formula & case & theory & remark & shift of the vacuum level from the unmodified surface, relative to the potential deep in the slab [eV] \\
\hline
silicon (110), monolayer hydrogen-terminated (one H per top Si atom), after 4.8 H per nm² are replaced by chlorine & 1.25 nm² surface cell & HSE06//r2SCAN+rVV10 & r2SCAN+rVV10 missed its lab check on level shifts & 0.86 \\
a-HfO$_2$, initial OH density 6.7 nm⁻², OH → Cl exchange 1.7 nm⁻² & 1.20 nm² surface cell & RPBE//r2SCAN+rVV10 & a rebuilt layer, which a real surface needn't reach; one patch of a glass that a learned potential made & 0.57 \\